Calculations on a neutral vacancy on the oxygen sublattice (VO) (site 5 of 8) in ordered Hf0.25Ti0.75O2 in Pm (24-atom simulation cell, with respect to the elemental phases) with PBEsol (remark: doubtful) yield an E_form of 5.96 eV.
Calculations on the (10-10) face of MnCoS2 in P-3m1 (slab thickness = 11.3 Å) with PBEsol yield a surface formation energy of 0.67 J m⁻².
Calculations on the (11-20) face of CsSbF6 in R-3 (slab thickness = 3.8 Å) with HSE06@PBE yield a CBM depth below vacuum of 3.06 eV.
Calculations on the (10-10) face of NiAs-type VP in P63/mmc (slab thickness = 10.7 Å) with PBEsol yield a DOS within ~0.2 eV of E_F of 0.878 states/eV per atom.
With LDA, we obtain for an isolated sheet of BN in P-6m2 (1 monolayer) a CBM depth below vacuum of 1.57 eV. As measured, BN (cubic, F-43m) has an electron affinity of -0.3 eV.
With r²SCAN, we obtain for a neutral Ca vacancy in CaCH2O3Cl in C2/m (32-atom cell, from the pure elements) (remark: doubtful) an E_form of 8.53 eV.
Calculations on a neutral Sc vacancy (site 1 of 2) in Sc2Zn2InGaO8 in Cm (28-atom cell) with PBEsol yield an average outward movement of the atoms coordinating the defect site of 0.159 angstrom and a maximum change in position of a host atom of 0.405 angstrom.
With PBEsol, we obtain for an isolated sheet of Al2PBr a formation energy per atom of -0.49 eV atom⁻¹.
With PBE, we obtain for Mg2ZnCd3O6 in Cm a directionally averaged hole effective mass (harmonic mean) of 0.492 m₀.
Calculations on carbon replacing phosphorus (CP) (next to 2 Ga and 2 In) in In4GaAlP6 in Pm (1/12 substitution) with PW91 (remark: doubtful: it includes the strain energy of another functional's geometry) yield a ΔE_sub of 3.33 eV.
Calculations on a sheet of Sn2ZnO3 in P21/m (1 layer) with PBE+D3(BJ) yield an energy of cleavage of 0.34 J m⁻².
With MEAM (force field), we obtain for MnFeCo in P3m1 a second-order elastic constant C44 of 45.10 GPa, a VRH Poisson's ratio of 0.356, an aggregate compressional wave velocity V_P of 5.567 km s⁻¹, a S-wave velocity of the polycrystalline material of 2.630 km s⁻¹ and a θ_D from the mean sound velocity of 388.5 K.
Calculations on Mg6SiGe2 in Immm with PBEsol yield a G_H of 45.58 GPa, a Young's modulus E in the Hill approximation of 107.0 GPa, a VRH Poisson's ratio of 0.173, an aggregate compressional wave velocity V_P of 6.460 km s⁻¹, a S-wave velocity of the polycrystalline material of 4.062 km s⁻¹ and a θ_D from the mean sound velocity of 480.1 K.
With PBE0, we obtain for C substituting for N (site 5 of 6) in ScInN2 in Pmm2 (8.33% C) a computed energy of the lowest unoccupied state relative to the highest occupied state of 0.000 eV.
With PBE+D3(BJ), we obtain for an isolated sheet of 6R-TaSe2 in R3m (1 monolayer) a ⟨d_NN⟩ of 2.600 angstrom, an out-of-plane distance between the outermost atoms of 3.334 angstrom and a cell length a of 3.456 angstrom.
Calculations on ordered Ga0.25Al0.75P0.25As0.75 in Cm with WC yield a V/N of 22.3 Å^3/atom.